Simulation summary

PSnSr(100) surface (space group No. 129), 10.8-Å-thick slab | DFT (LDA) (remark: doubtful: it includes the strain energy of another functional's geometry) | surface energy 0.88 J/m2
MgCdTe2 (space group I-42d), (110) surface, 11.4 Å film | PET-OMAD-S+D3(BJ) (machine-learned potential) | surface energy 0.51 J/m2
karrooite (MgTi2O5) (space group Cmcm), (001) surface, 10.1 Å film | MACE-MPA-0 (machine-learned potential) | surface energy 1.11 J/m2
WRuO4 (space group Cmmm), (010) surface, 10.2 Å film | DFT (r2SCAN) (remark: doubtful: it includes the strain energy of another functional's geometry) | surface energy 1.21 J/m2
C$_3$HfTi$_2$(10-10) surface (space group No. 164), 8.2-Å-thick slab | DFT (r2SCAN) (remark: doubtful: it includes the strain energy of another functional's geometry) | surface energy 4.29 J/m2
bcc iron(111) surface, 6.4-Å-thick slab | EAM (force field) | surface energy 2.65 J/m2; vs experimental value: Fe (δ, Im-3m): mean surface energy = 2.22 J/m² (high temperature, printed temperature unit doubtful)
β-germanium nitride(0001) surface (space group No. 176), 6.2-Å-thick slab | DFT (PBE) (remark: doubtful: it includes the strain energy of another functional's geometry) | surface energy 1.84 J/m2
Ge$_2$Re(100) surface (space group No. 12), 16.0-Å-thick slab | SevenNet-0 (machine-learned potential) | surface energy 1.19 J/m2
niobium carbide (NbC) (space group No. 194), (10-10) surface plane, 5.4-Å-thick slab | MACE-MPA-0 (machine-learned potential) | surface energy 2.34 J/m2; vs experimental value: NbC (Fm-3m): mean surface energy = 2.35 J/m²
Mg2SSe (space group R-3m), (11-20) surface, 3.8 Å film | DFT (PBE) (remark: doubtful: it includes the strain energy of another functional's geometry) | surface energy 0.52 J/m2
α-quartz GeO2 (space group P3221), (0001) surface, 9.6 Å film | MS2 (remark: doubtful: it includes the strain energy of another functional's geometry) | surface energy 0.46 J/m2
ordered Mg$_{0.5}$Hg$_{0.25}$Zn$_{0.25}$O(010) surface (space group No. 38), 12.0-Å-thick slab | DFT (r2SCAN) | surface energy 0.81 J/m2
CuMn(11-20) surface (space group No. 166), 9.0-Å-thick slab | DFT (PBEsol) (remark: not the ground state; doubtful: it includes the strain energy of another functional's geometry) | surface energy 2.13 J/m2
monoclinic hafnium oxide(001) surface (space group No. 14), 5.2-Å-thick slab | MACE-MPA-0 (machine-learned potential) | surface energy 0.98 J/m2
molybdenum monoarsenide (MoAs) (space group No. 194), (11-20) surface plane, 8.3-Å-thick slab | DFT (LDA) (remark: doubtful: it includes the strain energy of another functional's geometry) | surface energy 2.12 J/m2
ordered MnGa$_{0.5}$Al$_{0.5}$(110) surface (space group No. 47), 13.0-Å-thick slab | DFT (PBE) | surface energy 1.51 J/m2
ordered Hg$_{0.5}$Zn$_{0.5}$S(11-20) surface (space group No. 156), 7.9-Å-thick slab | DFT (PBE) (remark: doubtful: it includes the strain energy of another functional's geometry) | surface energy 0.16 J/m2
N$_2$TaV(100) surface (space group No. 44), 5.8-Å-thick slab | DFT (PBE) | surface energy 3.00 J/m2
MgSnN2 (space group P3m1), (11-20) surface, 5.2 Å film | SevenNet-0+D3(BJ) (machine-learned potential) | surface energy 1.53 J/m2
cubic potassium borohydride(110) surface (space group No. 216), 4.7-Å-thick slab | PET-MAD-S 1.6 (machine-learned potential) | surface energy 0.27 J/m2
HfN$_3$Ti$_2$(010) surface (space group No. 15), 13.8-Å-thick slab | PET-OMat-S (machine-learned potential) | surface energy 2.44 J/m2
barium zirconate (BaZrO$_3$) (space group No. 140), (100) surface plane, 9.0-Å-thick slab | DFT (r2SCAN) | surface energy 1.34 J/m2
TiCoSi (space group Pnma), (010) surface, 7.3 Å film | DFT (PBEsol) | surface energy 2.90 J/m2
CMoNTa(11-20) surface (space group No. 156), 4.4-Å-thick slab | PET-OMat-S (machine-learned potential) | surface energy 2.39 J/m2